* Sc<sub>2</sub>S<sub>2</sub>Se [No. 160]: PET-OMAD-S+D3(BJ) (machine-learned potential) formation energy -1.9 eV per atom
* Fe<sub>3</sub>MnTe<sub>4</sub> [No. 111]: DFT-HSE06 (remark: doubtful) formation energy -0.4 eV per atom
* Ru<sub>3</sub>CaBa<sub>2</sub>O<sub>9</sub> [No. 166]: DFT-r2SCAN formation energy -2.0 eV per atom
* Ni<sub>2</sub>Co<sub>3</sub>Mn<sub>3</sub> [No. 71]: DFT-PBEsol formation energy 0.1 eV per atom